r²SCAN run on Ge (Fd-3m), ordered alloy with Si on 1 of 8 Ge sites, Ge7Si (P-43m), uncharged cell, pure shear stress on (111) along [11-2], other stresses zero finished: length of the most stretched Ge–Ge bond at 33.2% shear strain = 2.547 angstrom, length of the most stretched Ge–Ge bond at 35% shear strain = 2.552 angstrom